First-principles data

PtAgCuAl9 (P4mm), neutral C interstitial, 48-atom cell by r2SCAN+SOC → density of states within about 0.4 eV of the Fermi level 0.293 states/eV per atom
cubic B6Co21Ga2 (Fm-3m) by HISS (remark: doubtful: the cells may be in different spin or electronic states, so their differences needn't come from the stated change) → density of states within about 0.4 eV of the Fermi level 0.315 states/eV per atom, spin polarisation near the Fermi level -48.21 %, largest spin moment on one atom 2.338 μB
cubic IrMoTiZr (F-43m), neutral interstitial H (H_i), supercell size: 32 atoms by r2SCAN → density of states within about 0.4 eV of the Fermi level 0.674 states/eV per atom
monoclinic CaLaP2Pd2 (C2/m) by MS-B86bl → density of states within about 0.4 eV of the Fermi level 0.265 states/eV per atom
Ni2AuSn4 (R-3m), neutral Ni interstitial, 28-atom cell by SCAN → density of states within about 0.4 eV of the Fermi level 0.351 states/eV per atom
L12 Co3Ta, As atom occupying a Co lattice site (AsCo), substituted fraction x = 1/24 by HSE06 → density of states within about 0.4 eV of the Fermi level 0.371 states/eV per atom
TiCo2Al5 (P2/m) by r2SCAN+rVV10 → density of states within about 0.4 eV of the Fermi level 0.558 states/eV per atom
tetragonal La3Mg4Sc (P4/mmm) by r2SCAN → density of states within about 0.4 eV of the Fermi level 1.040 states/eV per atom
cubic Al2CuPt (Fm-3m), neutral Pt-on-Al antisite defect (PtAl), supercell size: 32 atoms by LDA → density of states within about 0.4 eV of the Fermi level 0.262 states/eV per atom
tetragonal Ga3In (P4mm), Cd atom occupying an In lattice site (CdIn), substituted fraction x = 1/8 by r2SCAN (remark: doubtful: it relaxed to a cell whose proportions differ from the given one's by over 8%) → density of states within about 0.4 eV of the Fermi level 0.396 states/eV per atom
tetragonal Au2CuTa (P4/mmm), neutral interstitial O (O_i), supercell size: 32 atoms by PBEsol → density of states within about 0.4 eV of the Fermi level 0.543 states/eV per atom
monoclinic S6Se2Sn3V (P2/m) by HSE06+D3(BJ) → density of states within about 0.4 eV of the Fermi level 0.102 states/eV per atom, spin polarisation near the Fermi level 32.56 %, largest spin moment on one atom 1.175 μB
monoclinic CoMnP6 (C2/m) by PBEsol → density of states within about 0.4 eV of the Fermi level 0.417 states/eV per atom, spin polarisation near the Fermi level -72.50 %, largest spin moment on one atom 1.674 μB
tetragonal Cu4Pd5 (I4/mmm) by r2SCAN → density of states within about 0.4 eV of the Fermi level 0.869 states/eV per atom
hexagonal Pt2Sn3 (P6_3/mmc), Ga atom occupying a Sn lattice site (GaSn) (10-fold site), doped with 16.7% gallium by r2SCAN+rVV10 → density of states within about 0.4 eV of the Fermi level 0.286 states/eV per atom
orthorhombic AgCu3P4Sr2 (C222) by PBEsol → density of states within about 0.4 eV of the Fermi level 0.334 states/eV per atom